Computed values

When an O atom (bonded to 1 In and 2 Ga; to 2 In and 1 Ga without the defect; 3.35 Å from the defect) at interstitial H (charge -1; as a hydroxyl; nearest metals Ga at 2.5 Å, In at 2.7 Å, Ga at 3.1 Å, In at 3.2 Å and Ga at 3.2 Å) in amorphous In-Ga oxide (In:Ga = 1:2) is calculated with r2SCAN (remark: such values missed their lab check; a learned potential made the glass; the structure isn't a minimum in HSE06; metals trap two of the electrons, and in HSE06 such forms are almost never as stable as charge +1; includes a lasting rearrangement of the glass), the ¹⁷O quadrupole coupling constant (C_Q) is 5.40 MHz and the EFG tensor asymmetry is 0.17.
We ran optB86b-vdW on r2SCAN geometries on Al migration by the vacancy mechanism in NbAl3 (I4/mmm) (self-diffusion, rich limits set by the pure elements or spontaneous vacancies, ignoring other compounds) (remark: the same calculation in r2SCAN missed its lab check; diffusion in real samples may be far faster) and found that its diffusion activation energy at the equilibrium vacancy concentration under Nb-rich conditions is 2.46 eV and its diffusion activation energy at the equilibrium vacancy concentration under Al-rich conditions is 3.02 eV.